Calculated properties

With DFT (PBEsol), we obtain for Ba2ZnCd (Imm2) an E_form of -0.18 eV atom⁻¹.
With TM, we obtain for Mn1 Pt2 Sc1 (P4/mmm) (remark: doubtful: it includes the strain energy of another functional's geometry) an E_form of -0.81 eV atom⁻¹.
With r²SCAN+D3(BJ), we obtain for C₂H₆Hg (P2₁/c) an E_form of -0.06 eV atom⁻¹.
With MACE-MPA-0 (machine-learned potential), we obtain for Cu1 Ni2 Pt1 Ru4 (P4mm) an E_form of 0.21 eV atom⁻¹.
With DFT (PBEsol), we obtain for barium pyroarsenate (Ba₂As₂O₇) (C2/m) an E_form of -2.09 eV atom⁻¹.
With r2SCAN meta-GGA, we obtain for CdPbAs2 (I-42d) an E_form of -0.07 eV atom⁻¹.
With MACE-MPA-0 (machine-learned potential), we obtain for Cr2 Hf1 N2 V1 (Amm2) an E_form of -0.74 eV atom⁻¹.
With PET-OMAD-S (machine-learned potential), we obtain for Be1 Ge2 P4 Sn1 (I-4) an E_form of 0.03 eV atom⁻¹.
With SCAN, we obtain for In1 La1 Se4 Tl1 Y1 (P2/m) (remark: doubtful: it includes the strain energy of another functional's geometry) an E_form of -1.54 eV atom⁻¹.
With MACE-MPA-0 (machine-learned potential), we obtain for C8 Hf2 Nb3 Ta3 (P2/m) an E_form of -0.73 eV atom⁻¹.
With PET-OMAD-S (machine-learned potential), we obtain for S4 Sc5 Si1 (I4/m) an E_form of -1.80 eV atom⁻¹.
With RPA@r²SCAN, we obtain for InAlS2 (I-42d) an E_form of -1.02 eV atom⁻¹.
With r²SCAN+rVV10, we obtain for Ti2MoS2Se4 (P3m1) an E_form of -1.07 eV atom⁻¹.
With BEEF-vdW, we obtain for Ga2 Ni1 Rh3 (P-3m1) an E_form of -0.49 eV atom⁻¹.
With HSE06 hybrid DFT, we obtain for Ge1 La1 Pd3 (Imma) an E_form of -0.90 eV atom⁻¹.
With HSE06 hybrid DFT, we obtain for YPd5Se (P4/mmm) (remark: doubtful: it includes the strain energy of another functional's geometry) an E_form of -0.79 eV atom⁻¹.
With DFT (PBEsol), we obtain for CsRbMgPb (Ama2) an E_form of -0.13 eV atom⁻¹.
With SCAN, we obtain for Cu1 Ga2 S2 Sb1 (I-4m2) (remark: doubtful: it includes the strain energy of another functional's geometry) an E_form of -0.41 eV atom⁻¹.
With r²SCAN+D3(BJ), we obtain for F6 Hg1 Tc1 (C2/m) an E_form of -1.90 eV atom⁻¹.
With r2SCAN meta-GGA, we obtain for Ca1 Cu4 P2 (P4₂/mnm) an E_form of -0.51 eV atom⁻¹.
Calculations on Ag3 Au1 Ti3 (Amm2) with optB88-vdW (remark: doubtful: it includes the strain energy of another functional's geometry) yield an E_form of -0.11 eV atom⁻¹.
With r2SCAN meta-GGA, we obtain for Y5 Zn3 (P6₃/mcm) (remark: doubtful: it includes the strain energy of another functional's geometry) an E_form of -0.21 eV atom⁻¹.
Calculations on Ba2 Sr2 Zn1 (I4/mmm) with PET-MAD-S 1.6 (machine-learned potential) yield an E_form of -0.08 eV atom⁻¹.
Calculations on Ca4 N2 Se1 (Cmcm) with PET-OMat-S (machine-learned potential) yield an E_form of -1.16 eV atom⁻¹.
Calculations on Ge5 S2 Se3 Sn1 Te1 (Cm) with r²SCAN-L (remark: doubtful: it includes the strain energy of another functional's geometry) yield an E_form of -0.17 eV atom⁻¹.
With HSE06 hybrid DFT, we obtain for Cd3 Pb2 Se5 (Imm2) an E_form of -0.59 eV atom⁻¹.
Calculations on C1 F1 N1 (Pmmn) with r²SCAN+D3(BJ) yield an E_form of -0.07 eV atom⁻¹.
With MACE-MPA-0 (machine-learned potential), we obtain for La2FeRu2Ni (C2/m) an E_form of -0.17 eV atom⁻¹.
Calculations on Ir2BC3 (Fmm2) with SCAN+rVV10 (remark: doubtful: it includes the strain energy of another functional's geometry) yield an E_form of 0.32 eV atom⁻¹.
With DFT (PBEsol), we obtain for Co1 Cu1 Sb3 (P6₃mc) an E_form of 0.02 eV atom⁻¹.
With r2SCAN meta-GGA, we obtain for Ge1 Si1 Sn2 (P-6m2) an E_form of 0.09 eV atom⁻¹.
Calculations on Mo2 Nb1 Se4 Te2 (P3m1) with DFT-LDA (remark: doubtful: it includes the strain energy of another functional's geometry) yield an E_form of -0.59 eV atom⁻¹.